Computed values

* ordered NaIn₀.₅Al₀.₅Se₂ in I4̄, No. 82: DFT-r2SCAN ΘD (elastic) 174.2 K
* ordered Pb₂MgSe₂.₅Te₀.₅ in P3̄m1, No. 164: DFT-r2SCAN electron effective mass m* 0.26 mₑ
* SrRh4P3 in P4/mmm, +3.6% shear strain between [110] and [001]: MACE-MPA-0 (machine-learned potential) elastic strain energy 1.269 meV atom⁻¹, shear stress 0.698 GPa
* ZrCoSi in Pnma, +2.4% biaxial strain in the (010) plane: DFT-HSE06 average volume per atom 14.9 Å³ per atom
* C₇H₄BrNS in P2₁, No. 4, under an applied pressure of 3 GPa: G0W0+BSE real part of the complex refractive index at 589 nm with excitonic effects 2.095
* Mg₂NiCd in Fm3̄m, No. 225: DFT-r2SCAN elastic stiffness constant C44 55.61 GPa, polycrystalline Poisson's ratio ν (Hill average) 0.323
* FeCoRuGe in P3m1, P3m1 order with 67% unlike pairs: DFT-PBEsol theoretical energy band gap 0.00 eV
* HgSnBi2 in Pm-3m: v2-sregTM electronic DOS in a window of about ±0.4 eV centered on the Fermi energy 0.541 states/eV per atom